Computed values

Formula, Space group, Case, Theory, Hole mobility from full matrix elements [cm²/(V s)]
Au2S (gold(I) sulfide), Pbcm, carriers: holes, "full matrix elements in PBEsol, on HSE06's bands", 470
zinc-blende ZnS, -, -, "full matrix elements in PBEsol, on HSE06's bands", 48
RaLiH3, Pm-3m, carriers: holes, "full matrix elements in PBEsol, on HSE06's bands", 390
NaScS2, R-3m, carriers: holes, "full matrix elements in PBEsol, on HSE06's bands", 35
Al2Li2Te3Se, C2, carriers: holes, "full matrix elements in PBEsol, on HSE06's bands", 75